r2SCAN gives NaSrB2S4 (I4/mcm) a density ρ of 2.62 g/cm³, an E_compound − E_competing phases of 415 meV/atom, an E_coh per atom of 4.18 eV per atom and a density of states at the Fermi energy of 0.46 per eV per atom.
r²SCAN+rVV10 predicts that Cs3RbPtTe (Pmc21) has a density ρ of 5.17 g/cm³ and an E_coh per atom of 2.61 eV per atom.
r2SCAN predicts that monoclinic Ba₆Al₁₂O₂₃(O₂) (C2) has a density ρ of 4.04 g/cm³, an E_compound − E_competing phases of 25 meV/atom and an E_coh per atom of 6.16 eV per atom.
r2SCAN predicts that rhombohedral HfNi₄Cu (R3m) has a density ρ of 10.82 g/cm³, an E_compound − E_competing phases of 76 meV/atom, an E_coh per atom of 5.08 eV per atom and a density of states at the Fermi energy of 0.67 per eV per atom.